Calculated properties

DFT (PBEsol) gives a neutral Mo vacancy (site 1 of 2) in Ta3Mo2 (P4/mmm) (40-atom cell, Ta-rich) a defect formation enthalpy ΔH_f of 3.0 eV.
mBEEF gives V_Ge^{×} in MgLa2Ge2 (P4/mbm, #127) (relative to the pure elements, supercell of 30 atoms) (remark: doubtful: it includes the strain energy of another functional's geometry) a defect formation enthalpy ΔH_f of 2.3 eV.
DFT (r2SCAN) predicts that V_Pb^{×} (site 2 of 2) in Pb3SnTe4 (Cmmm, #65) (relative to the pure elements, supercell of 32 atoms) has a defect formation enthalpy ΔH_f of 1.7 eV.
PET-OMat-S (machine-learned potential) gives C_i^{×} in VTiCN (R3m, #160) (relative to the pure elements, supercell of 32 atoms) a defect formation enthalpy ΔH_f of 3.7 eV.
hybrid DFT (HSE06) predicts that V_Nb^{×} in NbMoN2 (Pmma, #51) (relative to the pure elements, supercell of 32 atoms) (remark: doubtful: it includes the strain energy of another functional's geometry) has a defect formation enthalpy ΔH_f of 3.2 eV.
rVV10 predicts that Mo_Se^{×} (site 4 of 4) in Mo4SSe4Te3 (Cm, #8) (relative to the pure elements, supercell of 24 atoms) has a defect formation enthalpy ΔH_f of 4.8 eV.
DFT (LDA) predicts that a neutral S interstitial in Hg2Zn4S3Se3 (P1) (24-atom cell, from the pure elements) (remark: doubtful: it includes the strain energy of another functional's geometry) has a defect formation enthalpy ΔH_f of 1.0 eV.
r2SCAN+rVV10 predicts that V_O^{×} (next to 1 Ir) in Ba3CaIr2O9 (P-3m1, #164) (relative to the pure elements, supercell of 30 atoms) (remark: doubtful: it includes the strain energy of another functional's geometry) has a defect formation enthalpy ΔH_f of 3.5 eV.
SevenNet-l3i5 (machine-learned potential) predicts that Ga_As^{×} (site 4 of 6) in In2Ga5As6Sb (R3m, #160) (relative to the pure elements, supercell of 42 atoms) has a defect formation enthalpy ΔH_f of 1.3 eV.
DFT (r2SCAN) gives a neutral Cu vacancy (site 1 of 3) in Sr2LaCu9 (C2/m) (36-atom cell, from the pure elements) a defect formation enthalpy ΔH_f of 0.7 eV.
DFT (PBEsol) predicts that a neutral Sr vacancy in SrPdIn (P31m) (27-atom cell, from the pure elements) has a defect formation enthalpy ΔH_f of 2.6 eV.
BEEF-vdW predicts that V_Pt^{×} (site 3 of 4) in Pt4CuAl7 (R3m, #160) (relative to the pure elements, supercell of 48 atoms) (remark: doubtful: it includes the strain energy of another functional's geometry) has a defect formation enthalpy ΔH_f of 3.0 eV.
hybrid DFT (HSE06) predicts that H_i^{×} in barium indate (Ba2In2O5) (Pmm2, #25) (relative to the pure elements, supercell of 36 atoms) (remark: doubtful: it includes the strain energy of another functional's geometry) has a defect formation enthalpy ΔH_f of -0.4 eV.
DFT (PBEsol) gives V_Sn^{×} (site 1 of 2) in Sn2F3Cl (P2_13, #198) (relative to the pure elements, supercell of 24 atoms) a defect formation enthalpy ΔH_f of 2.3 eV.
hybrid DFT (HSE06) gives V_O^{×} (site 3 of 4) in YScGe2O7 (C2, #5) (relative to the pure elements, supercell of 33 atoms) a defect formation enthalpy ΔH_f of 3.9 eV.
DFT (PBEsol) predicts that V_Pt^{×} (site 1 of 3) in Ca2Pt4AuSn3 (P-4m2, #115) (relative to the pure elements, supercell of 30 atoms) has a defect formation enthalpy ΔH_f of 1.4 eV.
MACE-MPA-0 (machine-learned potential) predicts that a neutral Ag vacancy in NbAu4Ag (P4/mmm) (24-atom cell, from the pure elements) has a defect formation enthalpy ΔH_f of 0.6 eV.
DFT (PBEsol) gives a neutral Ga-on-Y antisite in Y2Cu2Ga (C2/m) (35-atom cell, from the pure elements) a defect formation enthalpy ΔH_f of 0.4 eV.
DFT (LDA) predicts that Sn_Se^{×} (8-fold site) in a sheet of W2SnS4Se2 (relative to the pure elements, supercell of 27 atoms) (remark: doubtful: it includes the strain energy of another functional's geometry) has a defect formation enthalpy ΔH_f of 1.9 eV.
DFT (PBEsol) gives Cu_Sc^{×} (6-fold site) in CsSc3Cu2Te6 (C2/m, #12) (relative to the pure elements, supercell of 36 atoms) a defect formation enthalpy ΔH_f of 4.0 eV.
DFT (r2SCAN) gives V_Cu^{×} in RhCuZn6 (Pmm2, #25) (relative to the pure elements, supercell of 32 atoms) a defect formation enthalpy ΔH_f of 0.6 eV.
PET-OMat-S (machine-learned potential) predicts that Mg_In^{×} (8-fold site) in Mg2RhIn3 (Pmma, #51) (relative to the pure elements, supercell of 24 atoms) has a defect formation enthalpy ΔH_f of -0.1 eV.
DFT (r2SCAN) predicts that V_Al^{×} (site 5 of 6) in ScGaAl6N8 (Pm, #6) (relative to the pure elements, supercell of 32 atoms) has a defect formation enthalpy ΔH_f of 9.3 eV.
DFT (r2SCAN) predicts that V_Ga^{×} (site 2 of 7) in Ga7AlAs7Sb (R3m, #160) (relative to the pure elements, supercell of 48 atoms) has a defect formation enthalpy ΔH_f of 1.7 eV.